crystal	case	method	remark	result
α-cristobalite SiO2 cut along the (101) plane and hydroxylated to 4.9 Q³ Si–OH groups per nm²	etch step (*CH2)SiF2(CH3) + HF(g) + NH3(g) → *CH3 + NH3(g) + SiF3(CH3)(g) (HF breaking the last Si-C back bond, with NH3 as the proton's relay), 1.63 nm² supercell	RPBE//r2SCAN+rVV10	r2SCAN+rVV10 missed its lab check on barriers; a higher saddle may lie on the way; a lower adsorbed state, with the proton already passed, may exist; the saddle covers only a later part of the step	forward barrier from the adsorbed state 1.88 eV
Si0.5Ge0.5(100)-(2×1), with one H on each dimer atom	reaction Ge-H* + Ge2H6 → Ge-GeH3* + GeH4, 1.22 nm² cell	rev-vdW-DF2//r2SCAN+rVV10	r2SCAN+rVV10 missed its lab check on barriers; one random arrangement of the alloy	activation energy Ea referenced to the adsorbed state 2.01 eV; apparent barrier (transition state vs. separated reactants) 1.67 eV
AlN glass	reaction Al-N + NH3 → Al-NH2 + H-N of one molecule with one Al-N bond, at one 1.86 Å bond picked for a low product, with the attacked Al bonded to 4 N, and the leaving N to 4 Al at angles of 94°, 101° and 139° to the bond	r2SCAN on r2SCAN+rVV10 geometries	barely checked against measurements; a learned potential made the glass; other bonds change too; probably about 0.2 eV too low, to judge by coupled cluster on molecules; the search is unsure in glasses with a metal; next to no barrier is left with zero-point energy; the attacked bond doesn't fully break	Ea (from the molecule's lowest state next to the bond) 0.10 eV
Si(111), with one H on each top Si atom	etch step (*Si)SiF3 + H2O(g) → *SiH + SiF3(OH)(g) (H2O breaking the last Si-Si back bond; once the site has reacted with 2 HF), 1.15 nm² cell	r2SCAN+rVV10	this method missed its lab check on barriers; a lower path may exist	activation energy Ea, referenced to the adsorbed state 1.56 eV; energy of the transition state relative to the isolated reactants 1.34 eV; reverse reaction barrier with the products still adsorbed 3.08 eV
β-Si3N4(0001) with 6.0 NH2 and 6.0 NH per nm²	reaction N-SiH2(NEt2)* + N → N-SiH(NEt2)* + NH (hydrogen abstraction by a radical; following N-H* + SiH2(NEt2)2 → N-SiH2(NEt2)* + HNEt2; the grafted Si is bonded to one NH of the surface), 1.50 nm² cell	r2SCAN+rVV10	not checked against measurements	forward barrier from the adsorbed state 0.29 eV; ΔE‡ relative to separated reactants 0.18 eV; E(TS) − E(adsorbed products) 0.24 eV; overall kinetic barrier (largest E_later − E_earlier over all pairs of states, counting desorption) 0.42 eV
amorphous Al2O3 with 7.2×10¹⁴ OH/cm²	reaction Mo(PhEt)2 → Mo(PhEt)* + PhEt (Mo(PhEt)2 = bis(ethylbenzene)molybdenum), 2.22 nm² surface unit cell	HSE06-D3(BJ)//r2SCAN+rVV10	r2SCAN+rVV10 missed its lab check on barriers; a lower path may exist; one patch of a glass that a learned potential made; other bonds change too; the saddle may be that of another motion; the slab has a lower form	activation energy Ea referenced to the adsorbed state 2.16 eV; apparent barrier (transition state vs. separated reactants) 0.89 eV